DFT results

[GGA-PBEsol] Re_1 on W(211): d_min(adatom–W) at the saddle point of the lowest-energy hopping path = 2.36 Å, height above the topmost atom of the clean surface at the saddle point of the lowest-barrier hop = 1.07 Å, net Bader charge at the saddle point of the lowest-energy hopping path = -0.54 e, size of the adatom's Hirshfeld spin moment at the activated state of the easiest hop = 0.00 μ_B
[rev-vdW-DF2] single nitrogen adatom on the clean (001) face of tetragonal W₂N isostructural with β-Mo₂N (remark: the adatom is metastable, as it's lower once it enters or rearranges the surface; the surface is metastable, as it has a lower form): adatom–W bond length (shortest) at the most stable site = 1.99 Å, adsorption height at the most stable site, measured from the clean surface's topmost atom = 0.76 Å, net Bader charge at the lowest-energy adsorption site = -1.24 e, unsigned Hirshfeld spin moment of the adatom in its ground-state adsorption site = 0.00 μ_B